Simulation summary

At the r²SCAN+rVV10 with HSE06 band edges level, PbI₂/SiH bilayer (remark: this method failed a lab check: barrier for holes) shows a hole barrier from the lower sheet into the upper of 1.227 eV.
At the r²SCAN level, the MgAu/6H-SiC(0001) contact shows an interface energy of 2.14 J/m².
At the r²SCAN+rVV10 level, a P6₃/m Si₃N₄(0001)/P-3m1 CaI₂(0001) stack shows a work of separation of 0.46 J/m², a shortest distance across of 2.89 Å and an interface dipole of 1.78 eV.
At the r²SCAN+rVV10 with HSE06 band edges level, I-42d CuGaSe₂(110)/F-43m AlAs(110) (remark: this method missed its lab check) shows a conduction offset (film less substrate) of -0.42 eV.
At the r²SCAN+rVV10 level, a P6₄22 TaSi₂(0001)/R-3m PtCoO₂(0001) stack shows a work of separation of 6.88 J/m², a shortest distance across of 2.43 Å and a contact potential of -0.88 eV.
According to r²SCAN+rVV10, the CuPd(110)/baddeleyite-structured HfO₂(001) interface (remark: this method failed a lab check: a work of adhesion's change between two substrates) has a work of separation of 1.44 J/m², a work of adhesion (at most twice the metal's surface energy) of 1.44 J/m² and a contact angle of 105 degrees.
At the r²SCAN level, amorphous Ta₀.₇Ga₀.₃O₂.₂/GaN (remark: a learned potential made the glass) shows an insulator density of 6.275 g/cm³ and an insulator's optical permittivity of 3.552.
According to r²SCAN+rVV10 with HSE06 band edges, P6₃/mmc MoSe₂(0001)/Pnnm RuSb₂(010) has a valence offset (film less substrate) of 0.04 eV and a conduction offset (film less substrate) of 0.92 eV.